Simulation summary

crystal  symmetry  system  theory  remark  E_surf [J/m2]
Ti3CO  C2/c  (100) surface plane  DFT-r2SCAN  -  1.99
Mg7CrTa16O48  Fmmm  (100) surface  DFT-PBEsol  -  1.13
orthorhombic strontium stannate  Pnma  (121) surface plane  r2SCAN+rVV10  -  1.60
3R-Ta2CS2  R-3m  (0001) surface  r2SCAN+D4  -  0.15
Ta2V2C3 (tantalum vanadium carbide)  R-3m  (10-14) surface plane  DFT-r2SCAN  -  2.43
Zn2SnSiP4  I-4  (100) surface  DFT-r2SCAN  -  0.97
FeSi-type PdAl  -  (100) surface plane  DFT-r2SCAN  -  1.52
TbGaI  P-3m1  (0001) surface  r2SCAN+D4  -  0.09
Ba7ZrTa8O16N8  Pm  (001) surface  DFT-r2SCAN  -  0.95
Sc6Mg2C  Fm-3m  (110) surface  DFT-r2SCAN  -  1.37
Ta4W intermetallic  I4/m  (231) surface plane  DFT-r2SCAN  -  2.92
In3GaBi4 intermetallic  P-43m  (411) surface plane  r2SCAN+rVV10  perhaps lowered by a distortion  0.50
La3MgO (lanthanum magnesium oxide)  Pm-3m  (100) surface plane  DFT-r2SCAN  -  0.84
Sr2Rh3As3 (strontium rhodium arsenide)  Immm  (001) surface plane  DFT-r2SCAN  -  0.73
Sr2PdSn6 intermetallic  Cmce  (110) surface plane  DFT-r2SCAN  -  0.71
ZrTa3N6 (zirconium tantalum nitride)  Ia-3  (110) surface plane  DFT-r2SCAN  -  1.52
gadolinium tantalate  P2/c  (010) surface plane  DFT-r2SCAN  -  0.81
Ca5Sn2As6 (calcium tin arsenide)  Pbam  (010) surface plane  DFT-r2SCAN  -  0.66
K2NiF4-type Sr2ZrO4  -  (100) surface plane  r2SCAN+rVV10  -  1.13
spinel Y2MgSe4  -  (100) surface plane  r2SCAN+rVV10  may be polar  0.83
A15 V3Ir  Pm-3n  (100) surface plane  r2SCAN+rVV10  -  3.51
YPd8Au2 intermetallic  C2/m  (51-1) surface plane  DFT-r2SCAN  -  1.35
TiNiZn2 intermetallic  F-43m  (110) surface plane, NSP calculation  DFT-r2SCAN  -  1.79
Mn13Fe2 intermetallic  P-1  (10-1) surface plane  DFT-r2SCAN  -  1.96